Simulation summary

Task: estimate the r2SCAN+SOC result for a (010)-oriented surface of InNTi3 (space group C2/m) (d_slab = 6.2 Å) (remark: doubtful: it includes the strain energy of another functional's geometry).
Answer: surface energy 1.73 J/m²

Task: estimate the revTPSS result for O3SeZn2 (space group Pn-3m) (remark: doubtful: it includes the strain energy of another functional's geometry).
Answer: energy of mixing from ZnO2 and ZnSe2 in the Fm-3m structure 141.6 meV/atom

Q: What does HSE06+D3(BJ) give for O8PtS2 (space group C2/m)?
A: The theoretical widest gap near the Fermi level is 3.591 eV and the theoretical gap between filled and empty levels is 3.591 eV.

Task: estimate the DFT-PBEsol result for Co3Cu5 (space group R-3m).
Answer: magnetic moment 0.59 μB per atom

Q: What does BEEF-vdW give for Ti6RhCu (space group I4/mmm)?
A: The density of states within about 0.2 eV of the Fermi level is 0.981 states/eV per atom.

Task: estimate the v2-sregTM result for the (110) surface of TiAgZnIn (space group P4mm) (8.4 Å film).
Answer: work function 4.29 eV

Q: What does DFT-HSE06 give for a (001)-oriented surface of C2TcU (space group Pnma) (d_slab = 5.5 Å)?
A: The work function is 4.93 eV.

Task: estimate the DFT-r2SCAN result for substitutional cobalt on the nickel site (Co_Ni) (site 2 of 3) in Ni6Sb (space group P4/mmm) (sublattice concentration 1/24).
Answer: lattice constant a 3.494 Å, lattice constant c 7.238 Å, mean distance from the doped site to its 12 nearest neighbours 2.462 Å and change in volume per atom 0.075 %